{"compound": "Zr3NbMo2N6", "space_group": "Cm", "method": "PBEsol", "formation energy [eV per atom]": -1.2}